Simulation summary

Crystal & Case & Theory & Remark & Mo 3d5/2 core-level binding energy relative to E$_{F}$ (calibrated against one experimental peak) [eV] & Mo 3d5/2 chemical shift referenced to the substrate's own Mo 3d5/2 line [eV] \\
\hline
bare Mo(110) & surface Mo atom (bonded to 10 Mo, and to Br and Ti of the adsorbate; 0.1 Å above the adsorbate-free surface's top heavy atom; one of 2 alike) beside intact adsorbed TiBr4, coverage 0.89 per nm² & PBEsol ΔSCF on r2SCAN+rVV10 geometries & its lab check passed, but had no case like this; partly dissociated, with a bond stretched by over 18%; at best metastable, as a reacted form is lower & 227.80 & -0.10 \\